DFT results

We ran PET-OMat-S (machine-learned potential) on a Si dopant on a P site (Si$_\text{P}$) in AlGa$_2$N$_2$P (#186) (on 1 of 6 sublattice sites) and found that its energy of substitution is 1.36 eV. We ran PET-MAD-S 1.6 (machine-learned potential) on a Ti dopant on a Hf site (Ti$_\text{Hf}$) in ZrHf$_4$N$_4$ (#87) (on 1 of 16 sublattice sites) and found that its energy of substitution is -0.08 eV. When Sb substituting for Cu in Pt7Cu (Fm-3m) (1 in 4) is calculated with OFR2 (remark: doubtful: it includes the strain energy of another functional's geometry), the energy of substitution is -0.29 eV. We ran BEEF-vdW on a Cd dopant on a Co site (Cd$_\text{Co}$) in CsCl-type cobalt monosilicide (on 1 of 16 sublattice sites) (remark: doubtful: it includes the strain energy of another functional's geometry) and found that its energy of substitution is 4.86 eV. We ran MS1 on Sn substituting for Ti in LiNbO3-type ZnTiO3 (R3c) (1 in 8) (remark: doubtful: it includes the strain energy of another functional's geometry) and found that its energy of substitution is 4.52 eV. When a Ge dopant on a C site (Ge$_\text{C}$) (5-fold site) in magnesium sesquicarbide (#12) (on 1 of 24 sublattice sites) is calculated with HSE06 (remark: doubtful: it includes the strain energy of another functional's geometry), the energy of substitution is 2.38 eV. When Zn substituting for Li in LiInW2O8 (C2/c) (1 in 4) is calculated with HSE06 (remark: doubtful: it includes the strain energy of another functional's geometry), the energy of substitution is 2.93 eV. We ran r2SCAN on a P dopant on a Si site (P$_\text{Si}$) (site 6 of 14) in ordered Ge$_{0.125}$Si$_{0.875}$ (#1) (on 1 of 28 sublattice sites) and found that its energy of substitution is 0.31 eV. When Ge substituting for Al (next to 6 Al, 2 Nb, 2 Ti and 2 W) in TiNbWAl5 (P4/mmm) (1 in 20) is calculated with HSE06 (remark: doubtful: it includes the strain energy of another functional's geometry), the energy of substitution is 0.64 eV. When Nb substituting for Hf (14-fold site) in Hf5Fe2Au (I4/mcm) (1 in 20) is calculated with rev-vdW-DF2 (remark: doubtful: it includes the strain energy of another functional's geometry), the energy of substitution is 0.67 eV. We ran r2SCAN on a F dopant on a P site (F$_\text{P}$) (5-fold site) in molybdenum diphosphide (#36) (on 1 of 24 sublattice sites) and found that its energy of substitution is 0.74 eV. When a Si dopant on a Ga site (Si$_\text{Ga}$) (next to 4 Cu, 4 Ga and 2 Pd) in Ga$_8$Cu$_3$Pd$_2$ (#65) (on 1 of 16 sublattice sites) is calculated with r²SCAN+SOC (remark: doubtful: it includes the strain energy of another functional's geometry), the energy of substitution is 0.39 eV. When an Al dopant on a Sn site (Al$_\text{Sn}$) (site 1 of 3) in Sn$_4$In$_3$AgBa$_2$ (#21) (on 1 of 12 sublattice sites) is calculated with r2SCAN (remark: doubtful: it includes the strain energy of another functional's geometry), the energy of substitution is 0.10 eV. We ran r²SCAN+rVV10 on Pb substituting for Ga in CdGaNO (Pca21) (1 in 8) and found that its energy of substitution is 3.48 eV. We ran rSCAN on a Ga dopant on a Sn site (Ga$_\text{Sn}$) in SnWO$_4$ (#198) (on 1 of 4 sublattice sites) (remark: doubtful: it includes the strain energy of another functional's geometry) and found that its energy of substitution is 0.99 eV. When a Pt dopant on a Si site (Pt$_\text{Si}$) in InSiTe$_3$ (#162) (on 1 of 6 sublattice sites) is calculated with r²SCAN+rVV10 (remark: doubtful), the energy of substitution is 0.65 eV. When a Zr dopant on a Sc site (Zr$_\text{Sc}$) (site 3 of 3) in In$_2$Sc$_3$Y$_2$N$_7$ (#160) (on 1 of 9 sublattice sites) is calculated with HSE06 (remark: doubtful: it includes the strain energy of another functional's geometry), the energy of substitution is 0.27 eV. When a Ni dopant on a Si site (Ni$_\text{Si}$) in Ir$_2$Si (#62) (on 1 of 8 sublattice sites) is calculated with HSE06, the energy of substitution is 2.59 eV. When a Zr dopant on a La site (Zr$_\text{La}$) in HfLa$_3$Sb$_5$ (#193) (on 1 of 12 sublattice sites) is calculated with PBEsol, the energy of substitution is 1.92 eV. We ran r²SCAN+rVV10 on Ag substituting for Cr in C11b Cr2Al (I4/mmm) (1 in 18) and found that its energy of substitution is 1.36 eV. We ran rVV10 on Sc substituting for Ti (site 2 of 3) in MgTi5Ni6 (C2/m) (1 in 10) (remark: doubtful: it includes the strain energy of another functional's geometry) and found that its energy of substitution is -0.17 eV. We ran HSE06 on a Cd dopant on a Ga site (Cd$_\text{Ga}$) (site 4 of 6) in ordered GaP$_{0.5}$Sb$_{0.5}$ (#1) (on 1 of 12 sublattice sites) (remark: doubtful: it includes the strain energy of another functional's geometry) and found that its energy of substitution is 1.27 eV. When an As dopant on a Te site (As$_\text{Te}$) (site 2 of 3) in ordered Hg$_{0.6}$Zn$_{0.4}$Te (#22) (on 1 of 15 sublattice sites) is calculated with BEEF-vdW (remark: doubtful: it includes the strain energy of another functional's geometry), the energy of substitution is 1.01 eV. We ran HSE06 on a Ru dopant on a Si site (Ru$_\text{Si}$) in tantalum disilicide (#151) (on 1 of 18 sublattice sites) and found that its energy of substitution is 1.69 eV. When a K dopant on a Sr site (K$_\text{Sr}$) (9-fold site) in ZnAg$_2$Sr$_5$ (#69) (on 1 of 20 sublattice sites) is calculated with r2SCAN, the energy of substitution is 0.67 eV. When a Cd dopant on an In site (Cd$_\text{In}$) in AlIn$_2$Sc$_3$ (#123) (on 1 of 8 sublattice sites) is calculated with LAK (remark: doubtful: it includes the strain energy of another functional's geometry), the energy of substitution is 0.43 eV. We ran r2SCAN on Zn substituting for Si (4-fold site) in Mo2CoNiSi2 (R3m) (1 in 8) and found that its energy of substitution is 0.55 eV. When Te substituting for Sb (site 2 of 2) in SbS2 (C2/m) (1 in 12) is calculated with optB88-vdW (remark: doubtful: it includes the strain energy of another functional's geometry), the energy of substitution is 1.73 eV. We ran r²SCAN+SOC on a Ta dopant on a Nb site (Ta$_\text{Nb}$) (4-fold site) in Nb$_5$SrO$_8$ (#83) (on 1 of 10 sublattice sites) and found that its energy of substitution is -0.04 eV. We ran r²SCAN+rVV10 on an In dopant on a Zn site (In$_\text{Zn}$) in ZnHgCd$_2$Te$_4$ (#111) (on 1 of 4 sublattice sites) and found that its energy of substitution is 1.01 eV. When Ba substituting for Sr in Sr2NiZn2P3 (P63/mmc) (1 in 12) is calculated with LDA (remark: doubtful: it includes the strain energy of another functional's geometry), the energy of substitution is 0.38 eV. We ran PET-OMAD-S (machine-learned potential) on a Cd dopant on a Ti site (Cd$_\text{Ti}$) (7-fold site) in Ti$_3$B$_4$ (#12) (on 1 of 15 sublattice sites) and found that its energy of substitution is 3.50 eV.